First-principles data

Within DFT-r2SCAN, a Zn atom (bonded to 3 O; to 4 O without the defect; 2.89 Å from the defect) at an O vacancy with one H 3.9 Å away (charge -1; as H on metal; the missing O was bonded to 1 In and 3 Zn; the metals nearest to the vacant site are Zn at 1.5 Å, Zn at 1.7 Å, Zn at 1.8 Å, Zn at 2.6 Å and Zn at 2.9 Å) in amorphous indium-zinc oxide (1:3 In:Zn) (remark: not checked against measurements; a learned potential made the glass; metals trap two of the electrons, and in HSE06 such forms are almost never as stable as charge +1; without the cell's charged background, about 0.2 eV higher per unit of positive charge; with the core hole its sign may differ) is found to have an initial-state ΔBE(Zn 1s) vs. the Zn mean in the defect-free film of 0.60 eV and a change in the atom's initial-state Zn 1s binding energy on introducing the defect of 0.35 eV. Within LAK on r²SCAN geometries, an O atom (bonded to 3 Ga; 3.95 Å from the defect) at interstitial H (charge +1; as a hydroxyl; nearest metals Ga at 2.4 Å, Ga at 2.5 Å, Ga at 3.0 Å, Ga at 3.1 Å and Ga at 3.2 Å) in amorphous Ga2O3 (remark: such values missed their lab check; a learned potential made the glass) is found to have a C_Q(¹⁷O) of 6.66 MHz. Within r²SCAN+rVV10, Pd(111) with adsorbed Si₂H₆ and no other surface species or termination layer (coverage 0.95 per nm², reacted: split into 2 × SiH (on Pd) and 4 × H (on Pd), 4 Si-H and 1 Si-Si bonds opened) (remark: some Bader basins are ill defined) is found to have a net atomic (Bader) charge on the original adsorbate atoms of 2.04 e. Within DFT-PBEsol, a single Co adatom on Ru(10-10) is found to have a shortest distance to an Ru atom at the transition state of the lowest-barrier hop of 2.21 Å, an adatom height at the transition state of the easiest hop, relative to the clean surface's outermost atom of 1.40 Å, a q_Bader at the saddle point of the easiest hop of 0.14 e and a Hirshfeld spin moment (absolute value) of the diffusing adatom at the top of the lowest hopping barrier of 1.75 Bohr magnetons. Within harmonic transition-state theory on r²SCAN+rVV10//rev-vdW-DF2, Si₂H₆* → 2 SiH₃* on Si-terminated NiSi₂(111) with 15.6 nm⁻² of preadsorbed Ni (1.15 nm² cell) (remark: the same calculation in rev-vdW-DF2 missed its lab check on clean surfaces' barriers; the surface itself rearranges) is found to have a log10 of the reverse rate constant in s⁻¹ at 300 °C, per site at unit coverages of 1.1 and a log₁₀ of the surface reaction probability per collision from the gas phase at 300 °C of 0.0. Within DD-RSH-CAM, a Re atom occupying a Zn lattice site in ZnMgSe₂ (#115) (an ordered alloy) is found to have an emission FWHM at room temperature for hole capture in charge state 0 of 0.38 eV. Within LAK with a full core hole on r²SCAN geometries, an O atom (neighbours In at 2.05 Å (which has 6 O), In at 2.08 Å (6 O), In at 2.15 Å (6 O), Zn at 2.49 Å (5 O)) in amorphous In-Ga-Zn oxide (In:Ga:Zn = 1:1:2) (defect-free, quenched sample 5, 1 eV broadening, energy scale calibrated to ZnO's measured peak) (remark: such values missed their lab check; a learned potential made the glass) is found to have an onset energy of the oxygen K-edge NEXAFS spectrum at the 0.25 Mb level of 531.61 eV, an E_centroid (O K-edge XAS, 528–548 eV) of 538.15 eV, a location of the 1st of 3 maxima in the O K-edge absorption cross-section of 533.6 eV, an O K-edge XAS peak position (peak 2 of 3) of 537.6 eV and an O K-edge XAS peak energy E_peak (3rd of 3) of 540.5 eV. hydroxylated α-Al2O3(0001), with 15.3 bridging OH per nm², after replacing 10.2 OH per nm² by Br (1.37 nm² cell) was studied in r²SCAN+rVV10 (remark: a rebuilt layer, which a real surface needn't reach), where its highest occupied energy level in the top half of the slab with respect to vacuum equals -7.28 eV and its conduction band edge of the slab's upper half on the absolute (vacuum) scale equals -2.54 eV. atomic Si adsorbed on Si-terminated NbSi2(10-12) precovered with 13.7 Si per nm² (1.53 nm² cell) was studied in optB88-vdW//rev-vdW-DF2 (remark: the same calculation in rev-vdW-DF2 missed its lab check on clean surfaces; the surface itself rearranges; the layer has a lower arrangement that the search missed), where its E_form using SiH₄ gas and H₂ gas as references equals -0.13 eV and its adsorption energy relative to that on the clean surface (positive = destabilized) equals 0.12 eV. Within DFT-r2SCAN, intergranular diffusion of Sn along the Σ5 (210)[001] symmetrical tilt boundary in fcc Rh (remark: this method missed its lab check) is found to have a Q along [001] (formation + migration) of 2.01 eV, a Q along [1-20] (formation + migration) of 2.49 eV, an activation energy difference relative to bulk diffusion, along the easiest direction of -1.41 eV and a minimum Qgb plus segregation energy, relative to lattice diffusion of -2.00 eV. A defect pair of substitutional Au and substitutional Te in diamond cubic Si (#227) (charge +1, spin 1, about C3v symmetry, nucleus: Si with 3 Si at 2.32 to 2.34 Å and 1 Au at 2.40 Å, 2.4 Å from the atom with the most spin, mean of 3 alike) was studied in DFT-HSE06 (remark: the ground state is unsure; the isotropic part lacks core polarization), where its smallest-magnitude principal value of the ²⁹Si hyperfine tensor equals -25.0 MHz, its intermediate-magnitude principal value of the ²⁹Si hyperfine tensor equals -25.5 MHz and its largest-magnitude principal value of the ²⁹Si hyperfine tensor equals -71.6 MHz. a short-circuited TaN(111)/Hf₀.₅Zr₀.₅O₂(001)/TaN(111) capacitor with a polar Pca2_1 film and Ta-terminated electrodes (8 cation planes thick, ordered alloy, rock-salt TaN strained to fit the film, abrupt single-domain model, polarization counted from cubic fluorite, with 1 O added for each outermost cation at its top interface, polarized away from the top interface, at the interface that the polarization points toward) was studied in r²SCAN+rVV10 (remark: not checked against measurements), where its number of contacts per unit area between film Hf and electrode Ta atoms equals 15.1 per nm², its minimum distance between Hf in the film and Ta in the electrode equals 2.87 Å and its mean contact distance d(Hf_film–Ta_electrode) equals 3.36 Å. Within LAK with a full core hole on r²SCAN geometries, the O atom (of those within 4 Å) whose 1s level changes most at an O vacancy (charge 0) in amorphous Ga-Zn oxide (Ga:Zn = 1:2) (remark: such values missed their lab check; a learned potential made the glass; some sites include a lasting rearrangement of the glass) is found to have a shift in the O K-edge onset energy relative to the same atom in the defect-free structure, highest value among 28 sites of 0.41 eV, a site-to-site variation in the shift of the oxygen K-edge onset (1σ, 28 sites) of 0.31 eV, an O K-edge onset shift relative to the same atom without the defect, averaged over the 6 sites bonded to 2 Ga and 1 Zn of -0.39 eV, an O K-edge onset shift relative to the same atom without the defect, averaged over the 5 sites bonded to 1 Ga and 2 Zn of -0.34 eV, an O K-edge onset shift relative to the same atom without the defect, averaged over the 5 sites bonded to 1 Ga and 3 Zn of -0.48 eV and a site-matched ΔE0 of the O K edge onset relative to the pristine host, averaged over 8 sites bonded to 4 Zn of -0.15 eV. Within PBEsol ΔSCF on r²SCAN+rVV10 geometries, a surface Zr atom (bonded to 7 O, and to O of the adsorbate; 1.2 Å below the adsorbate-free surface's top heavy atom) beside intact adsorbed CoCp(CO)2 on hydroxylated monoclinic ZrO₂(-111) surface (4.5 bridging OH/nm²) (coverage 0.75 per nm²) (remark: its lab check passed, but had no case like this; its calibration, in a metal, may not carry over; less sure, as electrons probably drifted into a level that the hole pulls down; less sure for a transition metal in a compound) is found to have an EB(Zr 3d5/2) (adsorbate-free surface E_vac = 0, calibrated to one experimental line) of 186.24 eV. an extra hydrogen atom in an interstitial position near the boundary between Al₂O₃ (amorphous) and In₂O₃(001) (bixbyite) (1.3 Å into the bixbyite In2O3 from interface 2, bonded to 1 O at charge +1, bonded to 1 In at charge -1, Fermi level at the VBM of bixbyite In2O3, against H2 molecules) was studied in DFT-HSE06 (remark: one site in one model; not checked against measurements), where its formation energy for a defect charge of +1 equals -2.97 eV. Mn6 adsorbed on single-layer 1T-HfS₂ (lowest form found, unreacted with the surface) was studied in r²SCAN+rVV10 (remark: this method missed its lab check), where its energy per atom to break the cluster up completely into isolated adatoms on the surface equals -0.10 eV, its single-atom removal energy, referenced to an isolated adatom on the surface equals 0.07 eV, its average energy per atom needed to remove all atoms of the cluster from the surface to vacuum as free atoms equals 2.30 eV, its energy to split into supported clusters of 4 and 2 atoms equals 0.81 eV and its energy to split into supported clusters of 3 and 3 atoms equals 0.98 eV. Within r²SCAN-D4/SMD//B3LYP-D4, Si–Cl bond rupture by F⁻(aq) in the post-halogen-etch silicon model cluster Si(SiH₃)₃–Cl (1 further explicit water, etchant at 1 mol/L, associative path) (remark: this method missed its lab check; rough, as its top isn't a saddle; with so few waters the barrier may be far off) is found to have a maximum Gibbs energy rise from the reactants or any minimum to a later transition state at 25 °C of 21.5 kJ mol⁻¹ and a lg(k/s⁻¹) per bond from Eyring theory at 25 °C and c(etchant) = 1 mol/L of 9.0. the aqueous oxidation of the Si-H bond of SiH(CH3)2-H (a cluster model of hydrogen-rich SiC or SiCO) by H2O2 (3 further explicit waters, etchant at 1 mol/L, an alternative to the lowest path found, multistep oxidation) was studied in DLPNO-CCSD(T)/CBS//B3LYP-D4 plus ωB97M-V/SMD solvation (remark: this method missed its lab check), where its maximum Gibbs energy rise from the reactants or any minimum to a later transition state at 25 °C equals 168.2 kJ mol⁻¹. Within DFT-r2SCAN, the MnP-type NiSi (011) twin boundary with Zn in place of Si (3.01 solute atoms per nm²) (remark: the solute's site lies off the boundary plane) is found to have a minimum Zn-Ni internuclear distance of 2.39 Å, a minimum Zn-Si internuclear distance of 2.60 Å, a net atomic charge of the Zn solute from Bader analysis of 0.33 e and an expansion normal to the boundary relative to the clean boundary of -0.01 Å. N diffusion along the Σ7 (321)[-111] symmetric tilt grain boundary in bcc Mo was studied in RPBE (remark: the same calculation in r2SCAN missed its lab check), where its Em of interstitial N along [-111] equals 0.42 eV and its Em of interstitial N along [1-45] equals 1.98 eV. Within DFT-r2SCAN, Si_Mo substitutional defect in amorphous Mo₂C (mean over sites) (remark: not checked against measurements; a learned potential made the glass) is found to have an E_sub (vs. bulk Si and bulk Mo) of 0.13 eV. One impact of a neutral 25 eV F atom on one-layer-thick 2D MoS₂ (incident along the normal, aimed at a point 0.1 Å from the highest Mo atom, on a line that passes 1.77 Å from S at the top and 1.80 Å from S at the top, slab at 0 K, depths below the host's highest atom, negative above it) was studied in r²SCAN molecular dynamics (remark: one trajectory, not a mean), where its ΔE_pot(t = 108.8 fs) equals 10.59 eV and its ΔE_pot(t = 653.6 fs) equals 8.44 eV. A Pt atom occupying a Hf lattice site in ZrHfO₄ (#7) (polar orthorhombic phase, Hf and Zr in alternate (001) planes, charge -1, spin 1/2, about C1 symmetry, nucleus: Hf with 7 O at 2.06 to 2.25 Å, 3.57 Å from the atom with the most spin) was studied in DFT-HSE06, where its spin-up minus spin-down electron count in the atom's Voronoi cell equals 0.000 electrons. Within r²SCAN ΔSCF on r²SCAN+rVV10 geometries, a C atom (in C2H5Cl3W; bonded to 3 H and C) of the adsorbed product of the step O-WCl4* + BEt3 → O-WEtCl3* + BEt2Cl (earlier: WCl5 binds at O-H and loses Cl as HCl) on α-cristobalite SiO₂(101) surface with 4.9 single silanol groups per nm² (coverage 0.61 per nm²) (remark: its lab check passed, but had no case like this; the product may have lower forms) is found to have an EB(C 1s) (adsorbate-free surface E_vac = 0, calibrated to one experimental line) of 290.26 eV.